ScZrZn$_3$, slab model of the (010) surface, slab thickness of about 13 Å, indexed in the ordered cell, Sc atoms nearest the surface replaced with Mg
functional: PBEsol+SOC
electronic DOS in a window of about ±0.2 eV centered on the Fermi energy: 0.622 states/eV per atom

monoclinic MgAu$_8$Ga$_2$(100) in C2/m, 14.2 Å thick film
functional: r2SCAN
electronic DOS in a window of about ±0.2 eV centered on the Fermi energy: 0.253 states/eV per atom

orthorhombic ZrNbCN in Pmm2, substitutional oxygen on the nitrogen site (next to 4 Nb and 2 Zr), 1 out of 8
functional: r2SCAN
a-axis length: 3.211 Å
length of lattice vector b: 4.557 Å
unit-cell edge length c: 6.449 Å
mean distance between the dopant and its 6 nearest neighbours: 2.406 Å
relative change in volume per atom: 0.597 %

Ag$_3$CuAl$_2$, slab model of the (110) surface, slab thickness of about 9 Å, indexed in the ordered cell, Ag atoms nearest the surface replaced with Pt
functional: HISS
remark: doubtful
vacuum work function: 4.6 eV